Computed values

With PBEsol, we obtain for Ca3 Se1 Si1 (Imma, #74) (under biaxial strain of -3% in the (001) plane) a lowest zone-center optical phonon frequency (negative if imaginary) of -67.71 cm-1.